Q: What does PBEsol give for orthorhombic Pb₃HfSn₂O₉ in No. 65 (remark: doubtful)?
A: The hole effective mass mh* harmonically averaged over directions is 1.601 mₑ.

Q: What does r²SCAN+rVV10 give for orthorhombic CdSn₂ZnO₄ in No. 44 (under an applied pressure of 3 GPa) (remark: doubtful)?
A: The hole effective mass mh* harmonically averaged over directions is 0.439 mₑ.

Q: What does PBEsol give for monoclinic SnGe₃Te₄ in No. 6 (remark: doubtful: the gap is so narrow that the bands may be inverted)?
A: The hole effective mass mh* harmonically averaged over directions is 0.085 mₑ.

Task: estimate the r2SCAN result for Ga5AlN6 in R3 (-0.5% uniaxial strain along [0001]).
Answer: hole effective mass mh* harmonically averaged over directions 0.498 mₑ, strain energy 0.336 meV/atom and σ_uniaxial (tensile > 0) -1.780 GPa